- AgCu2In (P3m1): MACE-MPA-0 (machine-learned potential) average volume per atom 17 Å³/atom